isolated slab with 6 metal-atom layers built from bulk ferroelectric Pca21 HfO2 in the (111) orientation, polar along c, 1×2 in-plane supercell, 2 ion pairs adsorbed (OH⁻ on the positive side, H⁺ on the negative side), 2 substitutional yttrium on hafnium sites and 1 oxygen vacancy per 90 Å² supercell, dopants in the cation plane nearest the negative polar surface / r2SCAN+rVV10 (remark: not checked against measurements) / effective coordination number averaged over Y sites 6.65 / average bond length around yttrium 2.321 angstrom / average atoms-in-molecules (AIM) charge on yttrium 2.27 e / Y–Y NN distance 6.24 angstrom / minimum Y–oxygen vacancy separation 4.25 angstrom / average change in the vectors between bonded atoms far from any dopant 0.00 angstrom